Simulation summary

Sn2OF2 (C2/m), +1% biaxial strain in the (001) plane by HSE06@PBE (remark: doubtful: the k-points may have missed a band edge, or a crossing of bands) => calculated energy band gap 3.29 eV
TiKPCl (R3m) by DFT-PBEsol => average electron speed at the Fermi level 1.003 10⁵ m/s, largest single-site spin moment (m_max) 0.756 μ_B
CuTa2 (P4/mmm) by PW91 (remark: without LO-TO splitting) => top zone-centre optical mode 238 cm⁻¹
Pb5STe4 (I4/mmm), at 2 GPa by DFT-PBEsol => cell volume per atom 30.7 A^3/atom